Calculated properties

With r²SCAN, we obtain for Sr₄CuAgN₂ (strontium copper silver nitride) [Amm2] a real part of the dielectric function at 633 nm of 1.8 and an imaginary permittivity ε″ at 633 nm of 13.